Calculated properties

HSE06 run on beta-Ga2O3 [C2/m], Ga-site Fe next to Ga-site Li, charge +1, spin 3, on the Ga site with 4 O at a mean 1.84 Å and the Ga site with 6 O at a mean 2.00 Å, about C1 symmetry, nucleus: Li with 4 O at 1.85 to 1.96 Å, part of the defect, 3.32 Å from the atom with the most spin finished: principal ⁷Li hyperfine value (smallest in size) = 0.25 MHz, principal ⁷Li hyperfine value (middle in size) = -0.98 MHz, principal ⁷Li hyperfine value (largest in size) = -1.47 MHz